DFT results

| formula | system | theory | remark | result |
|---|---|---|---|---|
| pristine ruthenium (0001) substrate | surface Ru atom (bonded to 9 Ru, and to Cl and Mo of the adsorbate; 0.1 Å above the adsorbate-free surface's top heavy atom; one of 2 alike) beside the adsorbed product of the step MoCl3* → MoCl2* + Cl* (earlier: MoCl5 dissociates at its bond to Cl, then the fragment gives Cl to the face), coverage = 0.99/nm2 | r2SCAN ΔSCF on r2SCAN+rVV10 geometries | its lab check passed, but had no case like this; the product may have lower forms | Fermi-referenced Ru 3d5/2 XPS binding energy calibrated to a single measured peak 279.68 eV; XPS chemical shift of Ru 3d5/2 from the substrate component -0.32 eV; initial-state component of the Ru 3d5/2 binding energy shift with respect to the substrate line -0.25 eV; relaxation contribution to the Ru 3d5/2 chemical shift with respect to the substrate peak -0.07 eV |
| bare RuAl(110) | surface Ru atom (bonded to 6 Al and 4 Ru, and to C and Si of the adsorbate; 0.2 Å above the adsorbate-free surface's top heavy atom) beside reacted SiHMe3 (split into C2H6Si (on Ru), H (on Ru) and CH3 (on Ru)), coverage 1.00 per nm² | r2SCAN ΔSCF on r2SCAN+rVV10 geometries | its lab check passed, but had no case like this; its calibration, in a metal, may not carry over; other products may be lower | Fermi-referenced Ru 3d5/2 XPS binding energy calibrated to a single measured peak 279.09 eV |